Simulation summary

| Crystal | Case | Theory | Remark | Minimum N–H bond length [Å] | d_max(N–H) [Å] | r(N-Zr) [Å] | H···acceptor distance of the hydrogen bond accepted from O [Å] | Height above the topmost non-hydrogen atom of the adsorbate-free surface [Å] |
|---|---|---|---|---|---|---|---|---|
| α-cristobalite SiO2(101) surface with 4.9 single silanol groups per nm² | N atom (in C6H18N3Zr; bonded to 2 H and Zr; accepting an H bond from O) of the adsorbed product of the step O-Zr(NEtMe)3* + NH3 → O-Zr(NH2)(NEtMe)2* + HNEtMe (earlier: Zr(NEtMe)4 binds at O-H and loses NEtMe as HNEtMe), adsorbed at a surface density of 0.61 × 10¹⁴ per cm² | r2SCAN+rVV10 | the product may have lower forms | 1.01 | 1.02 | 2.13 | 1.65 | 1.5 |